Computed values

DFT-r2SCAN predicts that RhPt in P4/mmm has an interband ε2 at 3 eV of 13 and an interband ε2 at 5 eV of 4.0.
DFT-r2SCAN gives Ag5Zn2 in C2/c an interband ε2 at 0.5 eV of 68, an interband ε2 at 0.75 eV of 54, an interband ε2 at 1 eV of 38, an interband ε2 at 1.25 eV of 24, an interband ε2 at 1.5 eV of 15 and an interband ε2 at 2 eV of 4.5.
DFT-r2SCAN predicts that ytterbium hexaboride in Pm-3m has an interband ε2 at 0.5 eV of 16, an interband ε2 at 0.75 eV of 22, an interband ε2 at 1 eV of 11, an interband ε2 at 1.25 eV of 6.2, an interband ε2 at 1.5 eV of 4.2 and an interband ε2 at 2 eV of 2.5.
r²SCAN+rVV10 gives CaIr4Bi12 in Im-3 an interband ε2 at 0.5 eV of 40, an interband ε2 at 0.75 eV of 21, an interband ε2 at 1 eV of 23, an interband ε2 at 1.25 eV of 30, an interband ε2 at 1.5 eV of 40 and an interband ε2 at 2 eV of 31.
DFT-r2SCAN predicts that Sr5Pt2Sn in I4/mcm has an interband ε2 at 3 eV of 8.3 and an interband ε2 at 5 eV of 4.7.
DFT-r2SCAN predicts that LiZr5P6 in C2/m has an interband ε2 at 3 eV of 14 and an interband ε2 at 5 eV of 9.9.
r²SCAN+rVV10 gives ordered SnTe0.5Se0.5 in R-3m an interband ε2 at 3 eV of 18 and an interband ε2 at 5 eV of 3.1.
DFT-r2SCAN predicts that Ra4Au in Pm-3m has an interband ε2 at 3 eV of 2.9 and an interband ε2 at 5 eV of 2.2.